O7Ta2Th in C2/m
functional: r2SCAN
O 2p PDOS per atom integrated over occupied states: 4.8
band center ε_2p − E_VBM of occupied O states: -2.49 eV

ordered Hg0.5Zn0.5Te in Pmn21
functional: r²SCAN+rVV10
Te 5p PDOS per atom integrated over occupied states: 4.9
band center ε_5p − E_VBM of occupied Te states: -2.65 eV

ThCr2Si2-type Co2PuSi2
functional: r2SCAN
Si 3p PDOS per atom integrated over occupied states: 2.7
silicon 3p band centre (filled states only, Fermi level at zero): -3.54 eV

ordered BaCu3Ga0.5Al0.5 in R-3m
functional: r2SCAN
Ga 4p PDOS per atom integrated over occupied states: 3.1
gallium 4p band centre (filled states only, Fermi level at zero): -2.40 eV
Al 3p PDOS per atom integrated over occupied states: 3.1
aluminum 3p band centre (filled states only, Fermi level at zero): -2.70 eV

Pd4Pt4In in I4/mmm
functional: r2SCAN
Pd 4d PDOS per atom integrated over occupied states: 9.3
palladium 4d band centre (filled states only, Fermi level at zero): -2.71 eV
Pt 5d PDOS per atom integrated over occupied states: 9.0
platinum 5d band centre (filled states only, Fermi level at zero): -3.03 eV
In 5s PDOS per atom integrated over occupied states: 1.0
indium 5s band centre (filled states only, Fermi level at zero): -6.74 eV

Ca3Au2Zn in Pnma
functional: r2SCAN
Au 5d PDOS per atom integrated over occupied states: 9.8
gold 5d band centre (filled states only, Fermi level at zero): -4.83 eV
Zn 3d PDOS per atom integrated over occupied states: 10
zinc 3d band centre (filled states only, Fermi level at zero): -7.73 eV

Sb3Te in R-3m
functional: r²SCAN+rVV10
Sb 5s PDOS per atom integrated over occupied states: 1.8
antimony 5s band centre (filled states only, Fermi level at zero): -9.30 eV
Sb 5p PDOS per atom integrated over occupied states: 3.1
antimony 5p band centre (filled states only, Fermi level at zero): -3.40 eV
Te 5s PDOS per atom integrated over occupied states: 1.9
tellurium 5s band centre (filled states only, Fermi level at zero): -11.76 eV

TaFeAs in F-43m
functional: r2SCAN
As 4p PDOS per atom integrated over occupied states: 3.7
band center ε_4p − E_VBM of occupied As states: -4.47 eV

Ge4Ni4Zr3 in Immm
functional: r2SCAN
Ge 4p PDOS per atom integrated over occupied states: 3.1
germanium 4p band centre (filled states only, Fermi level at zero): -3.80 eV

BaF6Y in P-1
functional: r2SCAN
Ba 5p PDOS per atom integrated over occupied states: 5.9
band center ε_5p − E_VBM of occupied Ba states: -8.77 eV
Y 4d PDOS per atom integrated over occupied states: 0.9
band center ε_4d − E_VBM of occupied Y states: -2.31 eV
F 2p PDOS per atom integrated over occupied states: 5.6
band center ε_2p − E_VBM of occupied F states: -1.76 eV

C8H10CuN6S2 in P-1
functional: r²SCAN+rVV10
Cu 3d PDOS per atom integrated over occupied states: 9.2
band center ε_3d − E_VBM of occupied Cu states: -2.47 eV
C 2p PDOS per atom integrated over occupied states: 2.5
band center ε_2p − E_VBM of occupied C states: -5.10 eV
N 2p PDOS per atom integrated over occupied states: 3.7
band center ε_2p − E_VBM of occupied N states: -4.87 eV

EuGe4LaPt2 in Amm2
functional: r2SCAN
La 5d PDOS per atom integrated over occupied states: 2.1
lanthanum 5d band centre (filled states only, Fermi level at zero): -2.64 eV
La 4f PDOS per atom integrated over occupied states: 0.2
lanthanum 4f band centre (filled states only, Fermi level at zero): -1.87 eV
Eu 5d PDOS per atom integrated over occupied states: 1.7
europium 5d band centre (filled states only, Fermi level at zero): -3.30 eV